With DFT-r2SCAN, we obtain for the B-on-C substitutional center near the interface of SiO2 with the polar basal planes of 4H-SiC (d = 3.8 Å into 4H-SiC, interface 1: SiO2/Si-face 4H-SiC(0001)) (remark: one site in one model; one charge is only metastable; the same calculation in HSE06 missed its lab check) a trap energy ET − EV for the +1/0 transition, with EV of 4H-SiC of -0.16 eV.